First-principles data

Crystal  Symmetry  Theory  net magnetization [Bohr magnetons per atom]
RbPt₃B  P6/mmm  r2SCAN meta-GGA  0.00